## Ge3 Si7 (Cm, monoclinic)
SevenNet-l3i5 (machine-learned potential) results
energy of formation: 0.00 eV per atom

## Mo1 Pt1 S4 (P2/m, monoclinic)
rev-vdW-DF2 results
energy of formation: -0.46 eV per atom

## Al3 Ir1 Ni1 Pt1 (P4mm, tetragonal)
LDA results
energy of formation: -0.85 eV per atom

## Al3 Ga3 N1 P5 (Cm, monoclinic)
MACE-MPA-0+D3(BJ) (machine-learned potential) results
energy of formation: -0.46 eV per atom

## CuAc4HgGe2 (R-3m)
PBEsol results
energy of formation: -0.45 eV per atom

## Sc1 Si2 V1 (Pmma, orthorhombic)
PBE results
energy of formation: -0.34 eV per atom

## Al2 Co1 Ru1 (Fm-3m, cubic)
r²SCAN results
energy of formation: -0.65 eV per atom

## Cd5 Mg3 O8 (P3m1, trigonal)
PBE results
remark: doubtful: it includes the strain energy of another functional's geometry
energy of formation: -1.47 eV per atom

## Cu2 Ge1 Pb1 Se4 (I-4, tetragonal)
PET-OMat-S+D3(BJ) (machine-learned potential) results
energy of formation: -0.15 eV per atom

## Ge2V2Te5 (P-3m1), P-3m1 order with 43% unlike pairs
PBEsol results
remark: doubtful: it includes the strain energy of another functional's geometry
energy of formation: -0.08 eV per atom

## Al1 Au1 Ca6 (C2/m, monoclinic)
r²SCAN+rVV10 results
remark: doubtful: it includes the strain energy of another functional's geometry
energy of formation: -0.19 eV per atom

## Nb1 S4 Ti1 (P2<sub>1</sub>/c, monoclinic)
PBEsol results
energy of formation: -1.10 eV per atom